Computed values

Crystal  System  Functional  Remark  Result
defect complex of an oxygen vacancy and an added sulfur atom near the a-SiO2/a-InGaZnO4 heterointerface  a-SiO2 side of interface 1, d = 1.6 Å  HISS  one site in one model; not checked against measurements  binding energy of S relative to a free S atom (positive if bound), charge state +2 before and after binding 0.45 eV; binding energy of S relative to a free S atom (positive if bound), charge state 0 before and after binding 5.07 eV; binding energy of S relative to a free S atom (positive if bound), Fermi level at the VBM of amorphous InGaZnO4 0.45 eV; E_bind of S (isolated-atom reference, positive = stable against loss of the atom), E_F at mid-gap of amorphous InGaZnO4 1.04 eV; energy released on binding a free S atom, with the Fermi level at the conduction-band minimum of amorphous InGaZnO4 4.60 eV
a Si dangling bond (backed by two N and one O) with added S near the interface of Si4O5N2 on Si(001)  4.1 Å into the amorphous Si4O5N2 from interface 1  DFT-HSE06  one site in one model; the site was built around H, so may be tight; a lower structure may be missing; the passivant also bonds to other atoms; not checked against measurements  binding energy of S relative to a free S atom (positive if bound), charge state -1 before and after binding 3.24 eV; energy gained on binding a free sulfur atom when the Fermi level lies at silicon mid-gap 2.49 eV; energy required to remove S as a free atom with E_F at the bottom of the Si conduction band 3.06 eV